Calculated properties

BiSbSeTe$_2$ [#12], two-dimensional structure, 1L; PBE+D3(BJ); cleavage energy: 0.44 J/m2
CuSnO$_2$ [#99], two-dimensional structure, 1L; DFT (LDA) (remark: doubtful); cleavage energy: 0.46 J/m2
GaSBr [#59], two-dimensional structure, 1L; DFT (LDA); cleavage energy: 0.27 J/m2
CuTeBr [#70], two-dimensional structure, 2L; PBE+D3(BJ); cleavage energy: 0.41 J/m2
CdCl2-type CoCl2 [R-3m], sheet, 1 layer; DFT (LDA); cleavage energy: 0.23 J/m2
VAsBr [P3m1], sheet, 1 layer; PBE+D3(BJ); cleavage energy: 0.64 J/m2
GeSb$_2$STe$_3$ [#160], two-dimensional structure, 2L; rev-vdW-DF2; cleavage energy: 0.49 J/m2
beta-PbO [Pbcm], sheet, 1 layer; DFT (LDA); cleavage energy: 0.27 J/m2